Simulation summary

formula  system  functional  remark  Maxwellian electron-impact ionization rate coefficient at Te = 2 eV [m³/s]  Maxwellian electron-impact ionization rate coefficient at Te = 3 eV [m³/s]  Maxwellian electron-impact ionization rate coefficient at Te = 5 eV [m³/s]  Maxwellian electron-impact ionization rate coefficient at Te = 10 eV [m³/s]
gaseous GaMe2(iBu)  name: isobutyldimethylgallium  binary-encounter-Bethe (BEB) theory on G0W0 levels//ωB97X-D3(BJ)  not checked against measurements  5e-16  4.2e-15  2.9e-14  1.5e-13
gaseous BBr3(OMe2)  name: tribromo(dimethyl ether)boron  binary-encounter-Bethe (BEB) theory on G0W0 levels//ωB97X-D3(BJ)  not checked against measurements  8.3e-16  6.3e-15  3.8e-14  1.8e-13